Computed values

Compound & Case & Method & new germanium–hydrogen bond length in the product [Å] \\
\hline
Ge(110) with one F on each top Ge atom & etch step (*Ge)(*GeF)2GeF + H(g) → (*GeF)2GeHF + *Ge• (H• breaking the Ge-Ge back bond), cell area 1.36 nm² & r²SCAN+rVV10 & 1.52 \\